Relaxed structures from a DFT study of Mo on Si's site at the Frank partial of interstitial type in Si (Fd-3m)

They can include metastable forms and reference structures, such as a clean host or a free molecule. Learned potentials proposed many of the starting structures, and made any amorphous part.

The defect in the dipole's cell (MoSi623, charge -1, net moment 1 μB), relaxed in r2SCAN:
624
Lattice="20.0514 -20.3168 -0.0005 20.2121 20.3168 -0.0013 0 0 15.3992" pbc="T T T"
Si 25.354 -12.396 0.019
Si 18.648 -9.753 0.02
Si 14.116 -9.151 0.01
Si 20.9 -9.006 0.038
Si 14.139 -6.759 0.046
Si 30.055 6.458 0.027
Si 25.582 6.766 0.043
Si 18.806 9.025 0.038
Si 25.6 9.161 0.005
Si 21.056 9.771 0.018
Si 14.333 12.407 0.018
Si 16.607 12.985 -0.002
Si 25.373 -10.053 0.054
Si 27.658 -9.525 0.096
Si 27.658 -7.143 0.105
Si 20.931 -6.653 0.076
Si 29.921 -6.567 0.107
Si 23.214 -5.965 0.092
Si 16.374 -5.888 0.068
Si 29.946 -4.175 0.125
Si 23.268 -3.586 0.13
Si 16.391 -3.509 0.117
Si 25.564 -2.878 0.149
Si 11.806 -2.805 0.122
Si 18.671 -2.733 0.124
Si 21.056 2.748 0.123
Si 27.966 2.813 0.145
Si 23.338 3.522 0.114
Si 16.461 3.607 0.136
Si 23.346 5.902 0.066
Si 16.503 5.983 0.096
Si 9.778 6.559 0.128
Si 18.783 6.673 0.076
Si 12.043 7.141 0.114
Si 12.041 9.523 0.094
Si 14.325 10.061 0.055
Si 18.726 -0.362 0.188
Si 21.005 0.377 0.185
Si 14.173 2.898 0.165
Si 9.757 4.162 0.175
Si 25.555 -0.45 0.262
Si 27.859 0.285 0.313
Si 14.181 0.479 0.278
Si 11.919 -0.291 0.427
Mo 30.335 1.534 1.43
Si 8.291 -1.34 1.473
Si 6.002 -1.139 1.6
Si 32.94 1.297 1.598
Si 33.548 -0.957 1.676
Si 5.934 1.122 1.656
Si 3.821 1.952 1.741
Si 37.746 1.978 1.736
Si 22.067 18.349 1.734
Si 19.692 -19.143 1.754
Si 17.549 -15.995 1.841
Si 6.394 -4.776 1.841
Si 8.51 -3.635 1.842
Si 35.684 -1.839 1.757
Si 22.126 16.006 1.836
Si 19.918 19.164 1.753
Si 24.112 -16.066 1.871
Si 19.745 -15.202 1.858
Si 26.44 -13.256 1.942
Si 13.102 -13.132 1.889
Si 19.749 -12.868 1.901
Si 15.284 -12.194 1.899
Si 21.987 -12.14 1.92
Si 15.282 -9.843 1.933
Si 10.812 -9.567 1.897
Si 17.509 -9.001 1.95
Si 10.87 -7.19 1.891
Si 33.308 -4.718 1.887
Si 35.58 -4.169 1.866
Si 31.429 3.638 1.944
Si 6.358 4.735 1.898
Si 33.427 4.881 1.863
Si 28.851 7.181 1.901
Si 22.208 9.028 1.945
Si 28.911 9.567 1.892
Si 24.44 9.877 1.925
Si 17.704 12.164 1.917
Si 24.445 12.238 1.887
Si 19.94 12.89 1.897
Si 26.631 13.212 1.868
Si 13.246 13.27 1.941
Si 19.927 15.224 1.854
Si 28.742 -10.444 2.024
Si 22.017 -9.801 1.959
Si 24.296 -9.171 1.98
Si 30.999 -7.495 2.023
Si 24.331 -6.802 2.012
Si 17.528 -6.641 1.988
Si 26.618 -6.175 2.032
Si 12.983 -6.016 1.974
Si 19.791 -5.874 2.004
Si 12.977 -3.584 2.036
Si 19.827 -3.511 2.043
Si 15.236 -2.726 2.048
Si 24.495 2.74 2.046
Si 19.899 3.531 2.043
Si 26.758 3.593 2.04
Si 19.928 5.895 2.003
Si 26.734 6.025 1.973
Si 13.112 6.208 2.042
Si 22.193 6.665 1.986
Si 15.393 6.829 2.017
Si 8.693 7.493 2.037
Si 15.414 9.193 1.981
Si 17.689 9.826 1.958
Si 10.957 10.442 2.021
Si 26.689 -3.752 2.062
Si 28.991 -3.094 2.073
Si 22.118 -2.785 2.057
Si 22.156 -0.411 2.114
Si 17.582 0.427 2.119
Si 17.608 2.802 2.063
Si 10.794 3.155 2.135
Si 13.074 3.801 2.08
Si 15.314 -0.333 2.175
Si 24.432 0.346 2.169
Si 28.991 -0.597 2.277
Si 10.874 0.718 2.428
Si 8.817 -0.068 3.335
Si 31.021 0.342 3.365
Si 34.439 1.92 3.413
Si 5.023 -1.933 3.546
Si 32.446 -1.559 3.637
Si 2.865 -1.162 3.648
Si 36.645 1.198 3.606
Si 7.138 1.593 3.576
Si 20.723 -18.344 3.678
Si 36.792 -1.113 3.653
Si 2.813 1.152 3.663
Si 18.882 18.371 3.671
Si 20.822 -16.001 3.777
Si 23.041 -15.265 3.797
Si 16.475 -15.228 3.783
Si 23.075 -12.951 3.841
Si 16.427 -12.902 3.82
Si 18.641 -12.095 3.832
Si 11.956 -10.212 3.828
Si 9.717 -6.538 3.805
Si 5.186 -4.223 3.755
Si 9.736 -4.149 3.79
Si 32.243 -3.864 3.822
Si 7.442 3.877 3.819
Si 30.009 4.138 3.791
Si 34.532 4.206 3.788
Si 30.005 6.545 3.813
Si 32.119 7.743 3.813
Si 27.758 10.231 3.816
Si 21.057 12.113 3.824
Si 27.804 12.599 3.796
Si 23.274 12.915 3.808
Si 16.609 12.983 3.83
Si 23.227 15.238 3.765
Si 16.621 15.304 3.778
Si 18.843 16.025 3.77
Si 25.356 -12.394 3.867
Si 25.375 -10.05 3.903
Si 18.651 -9.752 3.871
Si 27.66 -9.52 3.943
Si 14.116 -9.145 3.86
Si 20.901 -9.006 3.888
Si 14.139 -6.754 3.896
Si 20.932 -6.654 3.924
Si 23.213 -5.968 3.941
Si 16.374 -5.886 3.917
Si 23.343 5.906 3.915
Si 16.503 5.983 3.945
Si 18.783 6.673 3.925
Si 25.578 6.773 3.893
Si 18.806 9.025 3.885
Si 25.598 9.166 3.853
Si 12.041 9.524 3.943
Si 21.057 9.771 3.866
Si 14.325 10.06 3.903
Si 14.335 12.405 3.862
Si 27.659 -7.136 3.955
Si 29.92 -6.553 3.959
Si 29.939 -4.152 3.989
Si 23.265 -3.593 3.975
Si 16.392 -3.508 3.966
Si 25.559 -2.893 3.996
Si 11.805 -2.805 3.97
Si 18.672 -2.732 3.972
Si 18.727 -0.361 4.034
Si 21.006 0.378 4.028
Si 21.054 2.75 3.971
Si 27.942 2.798 3.958
Si 14.172 2.898 4.014
Si 23.333 3.526 3.962
Si 16.461 3.607 3.985
Si 9.756 4.161 4.025
Si 9.778 6.558 3.978
Si 12.043 7.142 3.964
Si 25.593 -0.481 4.101
Si 14.179 0.478 4.128
Si 27.886 0.285 4.199
Si 11.916 -0.291 4.277
Si 8.289 -1.339 5.323
Si 6 -1.141 5.45
Si 31.449 1.426 5.442
Si 33.718 -1.086 5.523
Si 5.932 1.121 5.505
Si 33.726 1.183 5.465
Si 37.721 1.984 5.547
Si 19.672 -19.141 5.58
Si 35.824 -1.932 5.588
Si 3.82 1.952 5.588
Si 22.06 18.35 5.578
Si 19.908 19.163 5.593
Si 24.112 -16.066 5.719
Si 17.562 -15.993 5.699
Si 19.756 -15.204 5.712
Si 13.086 -13.176 5.731
Si 15.267 -12.208 5.747
Si 10.867 -7.184 5.742
Si 6.394 -4.775 5.689
Si 33.334 -4.727 5.743
Si 35.626 -4.234 5.719
Si 8.51 -3.634 5.692
Si 31.217 3.706 5.731
Si 6.357 4.735 5.747
Si 33.326 4.822 5.7
Si 28.848 7.2 5.747
Si 28.905 9.58 5.742
Si 24.445 12.239 5.737
Si 19.943 12.888 5.744
Si 26.631 13.213 5.717
Si 19.929 15.22 5.697
Si 22.126 16.007 5.683
Si 26.44 -13.255 5.792
Si 19.751 -12.871 5.752
Si 21.986 -12.146 5.77
Si 15.274 -9.853 5.781
Si 22.011 -9.809 5.81
Si 10.809 -9.558 5.751
Si 24.287 -9.184 5.831
Si 17.505 -9.006 5.798
Si 17.525 -6.644 5.837
Si 12.982 -6.014 5.824
Si 26.736 6.028 5.819
Si 22.191 6.666 5.835
Si 22.208 9.029 5.794
Si 15.416 9.193 5.829
Si 17.69 9.828 5.804
Si 24.44 9.879 5.775
Si 17.705 12.168 5.759
Si 13.254 13.263 5.787
Si 28.742 -10.442 5.872
Si 31.003 -7.491 5.871
Si 24.313 -6.821 5.864
Si 26.594 -6.206 5.886
Si 19.789 -5.876 5.852
Si 26.636 -3.8 5.918
Si 12.976 -3.582 5.886
Si 19.827 -3.512 5.891
Si 22.118 -2.786 5.902
Si 15.235 -2.726 5.898
Si 24.492 2.74 5.889
Si 17.608 2.802 5.912
Si 19.897 3.531 5.892
Si 26.751 3.594 5.87
Si 13.074 3.8 5.93
Si 19.928 5.895 5.853
Si 13.113 6.207 5.892
Si 15.395 6.828 5.867
Si 8.693 7.495 5.886
Si 10.958 10.445 5.869
Si 28.913 -3.159 5.958
Si 22.158 -0.41 5.951
Si 15.313 -0.332 6.024
Si 24.435 0.344 5.993
Si 17.582 0.427 5.966
Si 10.793 3.154 5.985
Si 28.846 -0.722 6.239
Si 10.869 0.717 6.28
Si 8.81 -0.067 7.188
Si 30.867 0.063 7.202
Si 5.02 -1.936 7.396
Si 32.546 -1.584 7.449
Si 7.126 1.592 7.431
Si 34.669 1.962 7.425
Si 20.709 -18.346 7.518
Si 2.861 -1.164 7.495
Si 36.826 -1.135 7.516
Si 2.802 1.151 7.506
Si 36.81 1.181 7.513
Si 18.912 18.358 7.531
Si 20.828 -16.005 7.63
Si 23.045 -15.269 7.65
Si 16.469 -15.213 7.624
Si 5.188 -4.228 7.608
Si 9.735 -4.146 7.642
Si 29.956 4.191 7.649
Si 34.515 4.25 7.619
Si 27.802 12.604 7.648
Si 23.228 15.237 7.615
Si 16.644 15.277 7.645
Si 18.86 16.015 7.624
Si 23.075 -12.954 7.692
Si 16.429 -12.892 7.667
Si 25.355 -12.397 7.718
Si 18.643 -12.092 7.681
Si 11.956 -10.217 7.675
Si 18.649 -9.751 7.72
Si 14.114 -9.147 7.708
Si 20.898 -9.008 7.738
Si 14.138 -6.756 7.745
Si 9.716 -6.534 7.657
Si 32.253 -3.873 7.663
Si 7.439 3.875 7.67
Si 29.988 6.571 7.673
Si 25.578 6.773 7.741
Si 32.117 7.739 7.656
Si 18.808 9.026 7.734
Si 25.597 9.167 7.704
Si 21.06 9.77 7.717
Si 27.754 10.239 7.67
Si 21.059 12.112 7.674
Si 14.339 12.4 7.713
Si 23.276 12.913 7.66
Si 16.618 12.963 7.687
Si 25.373 -10.054 7.753
Si 27.659 -9.526 7.795
Si 27.658 -7.144 7.807
Si 20.926 -6.657 7.775
Si 29.923 -6.564 7.813
Si 23.205 -5.973 7.791
Si 16.373 -5.888 7.766
Si 29.942 -4.17 7.848
Si 23.251 -3.597 7.827
Si 16.391 -3.509 7.815
Si 25.537 -2.892 7.849
Si 11.805 -2.804 7.822
Si 18.67 -2.733 7.82
Si 21.052 2.75 7.82
Si 27.907 2.817 7.81
Si 23.331 3.524 7.808
Si 16.463 3.607 7.836
Si 23.344 5.905 7.763
Si 16.505 5.983 7.795
Si 9.776 6.557 7.827
Si 18.786 6.673 7.775
Si 12.042 7.139 7.812
Si 12.041 9.521 7.791
Si 14.326 10.056 7.752
Si 18.727 -0.362 7.88
Si 21.006 0.377 7.871
Si 14.174 2.898 7.864
Si 9.754 4.16 7.874
Si 25.532 -0.471 7.958
Si 14.18 0.479 7.977
Si 11.916 -0.291 8.127
Si 27.79 0.295 8.078
Si 8.28 -1.341 9.175
Si 31.376 1.351 9.165
Si 5.99 -1.141 9.303
Si 33.662 1.157 9.308
Si 35.839 -1.94 9.446
Si 33.733 -1.105 9.38
Si 5.912 1.121 9.359
Si 3.793 1.948 9.447
Si 22.072 18.347 9.435
Si 19.731 -19.145 9.463
Si 17.56 -15.987 9.542
Si 6.394 -4.782 9.547
Si 8.508 -3.636 9.545
Si 37.802 1.988 9.454
Si 31.193 3.648 9.527
Si 33.303 4.796 9.545
Si 22.133 16.004 9.536
Si 19.925 19.159 9.455
Si 24.11 -16.072 9.572
Si 19.754 -15.202 9.558
Si 26.437 -13.259 9.642
Si 13.075 -13.194 9.575
Si 19.751 -12.87 9.601
Si 15.258 -12.218 9.594
Si 21.986 -12.146 9.62
Si 15.268 -9.86 9.63
Si 10.809 -9.561 9.599
Si 17.499 -9.011 9.648
Si 10.867 -7.187 9.592
Si 33.333 -4.735 9.589
Si 35.626 -4.242 9.566
Si 6.356 4.732 9.598
Si 28.836 7.217 9.605
Si 22.211 9.028 9.648
Si 28.899 9.589 9.6
Si 24.444 9.875 9.631
Si 17.71 12.157 9.616
Si 24.446 12.236 9.592
Si 19.946 12.884 9.597
Si 26.635 13.202 9.578
Si 13.255 13.256 9.637
Si 19.938 15.216 9.554
Si 28.741 -10.448 9.723
Si 22.009 -9.811 9.659
Si 24.285 -9.187 9.68
Si 31.005 -7.505 9.721
Si 24.308 -6.825 9.713
Si 17.52 -6.649 9.687
Si 26.588 -6.211 9.734
Si 12.982 -6.016 9.674
Si 19.783 -5.88 9.703
Si 12.977 -3.583 9.736
Si 19.818 -3.516 9.742
Si 15.237 -2.726 9.748
Si 24.48 2.738 9.742
Si 19.902 3.532 9.745
Si 26.737 3.594 9.728
Si 19.931 5.897 9.705
Si 26.731 6.029 9.671
Si 13.112 6.206 9.741
Si 22.198 6.665 9.688
Si 15.394 6.827 9.717
Si 8.691 7.49 9.737
Si 15.416 9.19 9.68
Si 17.692 9.821 9.658
Si 10.958 10.435 9.719
Si 26.626 -3.806 9.763
Si 28.903 -3.167 9.801
Si 22.105 -2.791 9.755
Si 22.131 -0.414 9.808
Si 17.586 0.427 9.816
Si 17.611 2.803 9.764
Si 10.793 3.154 9.834
Si 13.074 3.8 9.779
Si 15.316 -0.333 9.873
Si 24.393 0.342 9.853
Si 28.814 -0.732 10.066
Si 10.872 0.717 10.128
Si 8.812 -0.066 11.033
Si 30.845 0.064 11.005
Si 5.014 -1.932 11.253
Si 32.524 -1.586 11.289
Si 7.129 1.593 11.272
Si 34.617 1.946 11.269
Si 20.701 -18.348 11.417
Si 2.854 -1.163 11.359
Si 36.827 -1.135 11.374
Si 2.796 1.151 11.385
Si 36.77 1.179 11.359
Si 18.912 18.359 11.388
Si 20.821 -16.005 11.481
Si 23.04 -15.27 11.499
Si 16.464 -15.219 11.47
Si 23.072 -12.955 11.542
Si 16.423 -12.897 11.514
Si 18.638 -12.095 11.529
Si 11.956 -10.222 11.523
Si 9.718 -6.541 11.51
Si 5.185 -4.223 11.46
Si 9.736 -4.151 11.493
Si 32.249 -3.876 11.506
Si 7.44 3.875 11.519
Si 29.968 4.161 11.464
Si 34.511 4.239 11.456
Si 29.999 6.545 11.506
Si 32.116 7.733 11.502
Si 27.768 10.213 11.545
Si 21.057 12.112 11.529
Si 27.809 12.587 11.514
Si 23.273 12.915 11.512
Si 16.618 12.962 11.539
Si 23.226 15.238 11.471
Si 16.643 15.277 11.494
Si 18.858 16.015 11.474
Si 25.352 -12.399 11.568
Si 25.37 -10.056 11.603
Si 18.646 -9.754 11.569
Si 27.656 -9.529 11.644
Si 14.113 -9.15 11.558
Si 20.895 -9.011 11.587
Si 14.138 -6.758 11.596
Si 20.922 -6.66 11.624
Si 23.201 -5.977 11.641
Si 16.373 -5.889 11.617
Si 27.919 2.79 11.647
Si 23.35 5.905 11.62
Si 16.504 5.983 11.646
Si 18.785 6.674 11.627
Si 25.589 6.765 11.603
Si 18.806 9.027 11.59
Si 25.603 9.159 11.563
Si 12.042 9.519 11.642
Si 21.058 9.77 11.569
Si 14.326 10.054 11.602
Si 14.34 12.397 11.563
Si 27.654 -7.148 11.655
Si 29.921 -6.575 11.656
Si 29.939 -4.185 11.686
Si 23.246 -3.602 11.676
Si 16.391 -3.509 11.666
Si 25.529 -2.901 11.697
Si 11.805 -2.806 11.672
Si 18.67 -2.733 11.673
Si 18.723 -0.362 11.736
Si 21 0.378 11.732
Si 21.058 2.75 11.677
Si 14.173 2.898 11.714
Si 23.342 3.525 11.669
Si 16.462 3.607 11.686
Si 9.755 4.159 11.724
Si 9.776 6.556 11.677
Si 12.043 7.138 11.663
Si 25.516 -0.48 11.799
Si 14.182 0.478 11.827
Si 27.77 0.267 11.912
Si 11.918 -0.292 11.976
Si 8.289 -1.339 13.022
Si 31.323 1.315 12.991
Si 6.001 -1.14 13.151
Si 33.704 -1.098 13.228
Si 5.936 1.122 13.209
Si 33.614 1.168 13.171
Si 19.647 -19.142 13.339
Si 35.813 -1.931 13.295
Si 3.824 1.951 13.297
Si 37.686 1.978 13.345
Si 31.218 3.617 13.33
Si 22.052 18.353 13.296
Si 19.897 19.163 13.323
Si 24.111 -16.066 13.422
Si 17.548 -15.995 13.39
Si 19.745 -15.208 13.408
Si 13.075 -13.198 13.42
Si 15.257 -12.219 13.442
Si 10.869 -7.194 13.444
Si 6.394 -4.775 13.393
Si 33.333 -4.734 13.433
Si 35.622 -4.234 13.411
Si 8.51 -3.634 13.393
Si 6.357 4.735 13.448
Si 33.308 4.794 13.385
Si 24.445 12.237 13.44
Si 26.63 13.213 13.423
Si 19.927 15.222 13.41
Si 22.123 16.009 13.389
Si 26.439 -13.256 13.492
Si 19.743 -12.875 13.451
Si 21.98 -12.151 13.47
Si 15.27 -9.861 13.479
Si 22.005 -9.815 13.509
Si 10.812 -9.573 13.451
Si 24.28 -9.193 13.53
Si 17.5 -9.01 13.498
Si 17.523 -6.648 13.538
Si 12.982 -6.018 13.525
Si 26.754 6.009 13.534
Si 22.193 6.664 13.538
Si 28.89 7.131 13.487
Si 22.208 9.028 13.497
Si 15.415 9.194 13.532
Si 28.926 9.533 13.474
Si 17.689 9.83 13.512
Si 24.44 9.877 13.479
Si 17.703 12.169 13.475
Si 19.941 12.889 13.45
Si 13.254 13.258 13.484
Si 28.742 -10.445 13.573
Si 31.004 -7.501 13.57
Si 24.303 -6.832 13.562
Si 26.58 -6.22 13.583
Si 19.787 -5.878 13.554
Si 26.618 -3.821 13.608
Si 12.977 -3.585 13.586
Si 19.824 -3.515 13.594
Si 28.888 -3.196 13.627
Si 22.114 -2.788 13.608
Si 15.236 -2.727 13.598
Si 24.504 2.735 13.602
Si 17.609 2.802 13.614
Si 19.899 3.53 13.595
Si 26.781 3.572 13.578
Si 13.075 3.801 13.629
Si 19.928 5.895 13.555
Si 13.113 6.207 13.592
Si 15.394 6.829 13.568
Si 8.693 7.493 13.587
Si 10.958 10.438 13.569
Si 22.142 -0.413 13.664
Si 15.314 -0.333 13.725
Si 24.411 0.345 13.709
Si 17.583 0.426 13.67
Si 10.794 3.155 13.684
Si 28.847 -0.777 13.84
Si 10.876 0.717 13.977
Si 8.819 -0.068 14.884
Si 30.793 0.079 14.889
Si 5.023 -1.932 15.097
Si 32.465 -1.579 15.118
Si 7.141 1.593 15.126
Si 20.72 -18.345 15.239
Si 2.867 -1.162 15.201
Si 36.768 -1.123 15.241
Si 2.812 1.152 15.217
Si 34.39 1.917 15.234
Si 20.821 -16.002 15.329
Si 23.04 -15.267 15.349
Si 16.46 -15.227 15.317
Si 5.185 -4.222 15.307
Si 9.737 -4.149 15.34
Si 32.25 -3.87 15.343
Si 36.607 1.186 15.263
Si 34.505 4.224 15.298
Si 27.805 12.597 15.349
Si 23.226 15.239 15.317
Si 18.841 16.025 15.328
Si 18.866 18.371 15.252
Si 23.073 -12.952 15.392
Si 16.419 -12.902 15.363
Si 18.635 -12.096 15.379
Si 11.96 -10.227 15.375
Si 9.717 -6.539 15.356
Si 7.442 3.877 15.369
Si 30.106 3.997 15.361
Si 32.131 7.722 15.359
Si 27.759 10.228 15.373
Si 21.056 12.113 15.377
Si 23.273 12.915 15.359
Si 16.619 15.306 15.36
